Computed values

Formula; Symmetry; Case; observed; Method; Remark; Result
Sc5Sb4Se; #87; -; -; r2SCAN; -; "density 5.37 g/cm³; energy above competing phases 7 meV/atom; states at Fermi level 0.26 per eV per atom"
CuSi2BS6; I-42d; -; -; HSE06; -; theoretical band gap 3.07 eV
MgBe4S5; #82; (130) slab; -; r2SCAN+rVV10; -; surface energy 0.91 J/m2
2H-SnS2; P-3m1; carriers: electrons; -; a model fitted to full electron-phonon transport (PBEsol, on bands fitted to HSE06's); not converged; best power factor with electrons, as a mean over directions, by a model fitted to full matrix elements 15 μW/(cm K²)
RbNbO3; #8; -; -; r2SCAN; -; energy of formation -2.70 eV/atom
GeS2; #137; -; GeS2 (phase not stated): density 2.94 g/cm³ (287 K); optB86b-vdW; -; "density 3.40 g/cm³; energy above competing phases 22 meV/atom"
Zn2AuInTe4; #82; -; -; r2SCAN; -; net moment 0.00 μB/atom
TeSe2; #166; -; -; HSE06+D3; -; energy of formation 0.09 eV/atom
Rb3Zn7TlSn6Sb10; #161; temperature: 300; -; r2SCAN; -; "lattice thermal conductivity in its best direction at 300 K by the Boltzmann equation in r2SCAN 0.42 W/(m K); mean lattice thermal conductivity with one isotope of each element at 300 K by the Boltzmann equation in r2SCAN 0.42 W/(m K); share of the heat-carrying phonons' scattering that is by four-phonon collisions at 300 K by the Boltzmann equation in r2SCAN 19.0 %; free path beyond which half of the heat is carried at 300 K by the Boltzmann equation in r2SCAN 6.6 nm; lattice thermal conductivity along a at 300 K by the Boltzmann equation in r2SCAN 0.42 W/(m K); lattice thermal conductivity along b at 300 K by the Boltzmann equation in r2SCAN 0.42 W/(m K)"
CaRh2O4; #91; -; -; HSE06; -; theoretical band gap 3.29 eV
Pr2Cu2O5; #55; -; -; r2SCAN+U; -; bulk modulus 125 GPa
PdSeS; Pca21; -; -; r2SCAN+rVV10; -; volume 20.6 Å³/atom